Computed values

| crystal | case | method | remark | result |
|---|---|---|---|---|
| (001)-oriented monoclinic HfO2 after surface hydroxylation (7.6 × 10¹⁴ OH/cm² in bridging sites) | surface O atom (bonded to 2 Hf, and to Hf of the adsorbate; 0.6 Å below the adsorbate-free surface's top heavy atom; one of 2 alike) beside the adsorbed product of the step O-Hf(C5H5)(NMe2)2* + H2O → O-Hf(C5H5)(NMe2)(OH)* + HNMe2 (earlier: HfCp(NMe2)3 binds at O-H and loses NMe2 as HNMe2), coverage 0.95 × 10¹⁴ cm⁻² | r2SCAN on r2SCAN+rVV10 geometries | the product may have lower forms | Bader charge of O (ground state) -1.30 e; Bader charge of O (with the core hole, counting its charge) -0.79 e; range of the initial-state O 1s shifts over the like atoms (highest less lowest) 0.16 eV |
| pristine am-Al2O3 surface | surface O atom (bonded to 2 Al, and to In of the adsorbate; 0.2 Å below the adsorbate-free surface's top heavy atom) beside reacted InMe3 (split into C2H6In (on O) and CH3 (on Al)), coverage 0.90 × 10¹⁴ cm⁻² | r2SCAN on r2SCAN+rVV10 geometries | one small patch, and a learned potential made the glass; other products may be lower | Bader charge of O (ground state) -1.58 e; Bader charge of O (with the core hole, counting its charge) -0.91 e |
| hydroxylated wz-ZnO(0001) (5.6 μ-OH nm⁻²) | O atom (in C5H13InNO; bonded to H and In, and to Zn of the surface; accepting an H bond from O) of the adsorbed product of the step O-InMe(dmp)* + H2O → O-In(OH)(dmp)* + CH4 (earlier: InMe2(dmp) binds at O-H and loses Me as CH4; dmp = 3-dimethylaminopropyl), coverage 0.92 × 10¹⁴ cm⁻² | r2SCAN on r2SCAN+rVV10 geometries | the slab has an unscreened polarization field; the product may have lower forms | Bader charge of O (ground state) -1.29 e; Bader charge of O (with the core hole, counting its charge) -0.81 e; adsorbate's gain of Bader electrons with the core hole (which overstates the charge transfer) 0.25 |
| hydroxylated α-cristobalite SiO2(101) (single silanols, 4.9 OH/nm²) | O atom (in C4H10GaO3; bonded to H and O; donating an H bond to O) of the adsorbed product of the step O-GaEt2* + O3 → O-GaEt(CH2CH2-OOOH)* (earlier: GaEt3 binds at O-H and loses Et as C2H6), coverage 0.61 × 10¹⁴ cm⁻² | r2SCAN on r2SCAN+rVV10 geometries | the product may have lower forms; less sure, as electrons probably drifted into a level that the hole pulls down | Bader charge of O (with the core hole, counting its charge) -0.38 e; adsorbate's gain of Bader electrons with the core hole (which overstates the charge transfer) 0.08 |
| monoclinic Ga2O3 | Ga(i)-In(Ga) complex, q = +3, 4-fold and 6-fold coordinated Ga sites, host Ga–O bond lengths 1.84–1.87 Å and 1.94–2.07 Å, respectively | DFT-r2SCAN | - | Bader charge of O (one atom 1.2 Å from the defect's centre) -1.32 e; Bader charge of Ga (one atom 1.3 Å from the defect's centre) 1.85 e; Bader charge of Ga (one atom 2.1 Å from the defect's centre) 1.95 e; Bader charge of O (one atom 2.1 Å from the defect's centre) -1.30 e; Bader charge of O (one atom 2.3 Å from the defect's centre) -1.29 e; Bader charge of O (mean over 2 atoms 2.4 Å from the defect's centre) -1.28 e |
| hydroxylated hexagonal La2O3(0001) (10.0 OH/nm²) | O atom (in C7H12HfNO; bonded to H and Hf, and to La of the surface; accepting an H bond from O) of the adsorbed product of the step O-Hf(C5H5)(NMe2)2* + H2O → O-Hf(C5H5)(NMe2)(OH)* + HNMe2 (earlier: HfCp(NMe2)3 binds at O-H and loses NMe2 as HNMe2), coverage 0.83 × 10¹⁴ cm⁻² | r2SCAN on r2SCAN+rVV10 geometries | one of several forms of this termination; the surface is metastable, as it has a lower form; the product may have lower forms; a little less sure, as it converged slowly | Bader charge of O (with the core hole, counting its charge) -0.81 e; adsorbate's gain of Bader electrons with the core hole (which overstates the charge transfer) 0.19 |